First-principles data

Calculations on a neutral Ge-on-Cu antisite (site 1 of 3) in Cu5Ge (space group Cmmm) (36-atom cell, Ge-rich) with hybrid DFT (HSE06) (remark: doubtful: it includes the strain energy of another functional's geometry) yield a formation energy of 0.74 eV.

Calculations on Ga3PAs2 (space group Pm) with DFT (r2SCAN) yield a Debye temperature (elastic) of 379.3 K.

Calculations on C substituting for O (site 4 of 5) in monoclinic InVO4 (space group C2/m) (1 in 16) with DFT-PBEsol yield a substitutional energy of 7.60 eV.

Calculations on Ti₂Ru₃Ga(1 1 0) surface (space group P4/mmm) (film thickness 8.6 Å) with DFT-PBEsol yield an electron work function of 4.65 eV.

Calculations on a neutral Zn vacancy in Hf3Co2Zn3 (space group P31m) (24-atom cell, from the pure elements) with hybrid DFT (HSE06) (remark: doubtful: it includes the strain energy of another functional's geometry) yield a formation energy of 1.66 eV.

With DFT (r2SCAN), we obtain for Sn2SiSeS3 (space group Cm) a mh* (harmonic average over directions) of 0.292 m₀.

Calculations on a slab cut parallel to the (010) plane of Mg₂CuNiGe₂ (~12 Å thick ({001} of the parent tetragonal lattice), outermost Mg replaced by Cd) with mBEEF yield an electron work function of 4.32 eV.

With DFT (r2SCAN), we obtain for Pb₂CdSnTe₄ (space group P4mm) a cell volume per atom of 32.7 Å³/atom.

With DFT (r2SCAN), we obtain for Mn substituting for Ti (site 1 of 2) in TaTi3C4 (space group Cmmm) (1 in 12) a substitutional energy of 2.93 eV.

With hybrid DFT (HSE06), we obtain for Ge4TeSe3 (space group R-3m) (remark: doubtful: the gap is so narrow that the bands may be inverted) a mh* (harmonic average over directions) of 1.044 m₀.

Calculations on a calcium atom occupying a scandium lattice site (site 1 of 3) in ordered Sc₀.₅Al₀.₅N (space group P4mm) (1 in every 12 substituted) with DFT-PBEsol yield a calculated HOMO-LUMO gap of 0.000 eV.

With hybrid DFT (HSE06), we obtain for a neutral Pd vacancy (next to 2 Mg, 8 Pd and 2 Pt) in Mg2Pt3Pd8 (space group P-1) (26-atom cell) a density of electronic states g(E) within roughly 0.4 eV on either side of the Fermi level of 0.728 states/eV per atom.

Calculations on Ti₄Ru₅Si (space group P4/mmm) with PET-OMAD-S (machine-learned potential) (remark: without LO-TO splitting) yield a top zone-centre optical mode of 428 cm⁻¹.

With DFT (r2SCAN), we obtain for Mg4Pt2PdAg (space group R-3m) a lattice parameter a of 4.494 Å, a length of lattice vector c of 22.05 Å, a calculated density of 9.063 g cm⁻³, a mean nearest-neighbour distance of 2.722 Å and a shortest interatomic distance of 2.705 Å.

Calculations on TaCo(10-10) surface (space group P6₃/mmc) (film thickness 8.6 Å) with EAM (force field) yield a surface energy γ of 2.03 J/m².

Calculations on the (10-10) surface of Ti2Rh3Cu (space group P-3m1) (11.1 Å film) with hybrid DFT (HSE06) yield an electron work function of 3.98 eV.

With MACE-MPA-0 (machine-learned potential), we obtain for Ca₃CuN₂O (space group P4/mmm) (remark: without LO-TO splitting) a top zone-centre optical mode of 661 cm⁻¹.

With HSEsol, we obtain for MnNi4Ge (space group C2/m) a calculated band-gap energy of 0.00 eV.

Calculations on Cd₂ZnSeTe₂(1 0 0) surface (space group Cmc2₁) (film thickness 19.8 Å) with DFT (LDA) yield an ionisation energy of 5.53 eV.

With r2SCAN+D3(BJ), we obtain for a copper atom occupying a niobium lattice site in 1T-niobium disulfide (space group P-3m1) (1 in every 9 substituted) a lattice parameter a of 3.424 Å, a length of lattice vector c of 5.810 Å, a ⟨d⟩ from the doped site to its 6 NNs of 2.516 Å and a lattice volume change on a per-atom basis of 1.524 %.

With DFT-PBEsol, we obtain for a neutral Ti vacancy (next to 8 Ti and 6 W) in TiW (space group Pmmn) (32-atom cell) a density of electronic states g(E) within roughly 0.4 eV on either side of the Fermi level of 1.123 states/eV per atom.

With hybrid DFT (HSE06), we obtain for a selenium atom occupying an oxygen lattice site (next to 2 Ir) in pyrochlore iridate Y₂Ir₂O₇ (1 in every 28 substituted) (remark: doubtful: the run may have ended in a false, metastable or unconverged electronic or spin state) a substitutional energy of 4.12 eV.

Calculations on a rhenium atom occupying a nickel lattice site in ZrNi₂Si₂ (space group I4/mmm) (1 in every 10 substituted) with DFT (LDA) (remark: doubtful: it includes the strain energy of another functional's geometry) yield a substitutional energy of 1.54 eV.

Calculations on CaZnSbH(11-20) surface (space group R-3m) (film thickness 10.8 Å) with optB88-vdW yield a calculated band-gap energy of 1.11 eV.

Calculations on the (010) surface of Mg2SiO4 (space group Fddd) (11.6 Å film) with DFT-PBEsol yield an electron affinity (EA) of 3.62 eV.

With SevenNet-0+D3(BJ) (machine-learned potential), we obtain for a neutral In vacancy in YSc2InN4 (space group Cmmm) (32-atom cell, from the pure elements) a formation energy of 4.17 eV.

With DFT-PBEsol, we obtain for Ba2MgSeO6 (space group Fm-3m) a Voigt–Reuss–Hill shear modulus of 80.03 GPa, a Hill Young's modulus EH of 198.8 GPa, an elastic stiffness constant C11 of 201.0 GPa, an elastic stiffness constant C12 of 91.98 GPa and an elastic stiffness constant C44 of 103.5 GPa.

Calculations on LaPtPdIn(11-20) surface (space group R3m) (film thickness 6.9 Å) with hybrid DFT (HSE06) yield a calculated band-gap energy of 0.00 eV.

With DFT (r2SCAN), we obtain for a neutral tungsten vacancy (next to 8 W) in ordered W₀.₈₇₅Mo₀.₁₂₅ (space group Im-3m) (W-rich environment, 32 atoms per supercell) (remark: doubtful) a formation energy of 3.70 eV.

Calculations on an iron atom occupying a silicon lattice site in D88 Zr₅Si₃ (1 in every 12 substituted) with hybrid DFT (HSE06) yield a density of electronic states g(E) within roughly 0.4 eV on either side of the Fermi level of 0.400 states/eV per atom, a degree of spin polarisation around EF of 0.18 %, a total spin moment ms of the cell of 2.919 μ_B and a maximum site-projected spin moment of 3.075 μ_B.

With vdW-DF-C09, we obtain for a barium atom occupying a rubidium lattice site in Rb₂RhF₆ (space group P-3m1) (1 in every 6 substituted) a calculated largest eigenvalue gap in the neighborhood of the Fermi level of 2.042 eV and a calculated HOMO-LUMO gap of 0.000 eV.

With DFT (r2SCAN), we obtain for the (11-20) surface of Au2AgCuIn (space group R3m) (5.9 Å film) a surface energy γ of 0.71 J/m².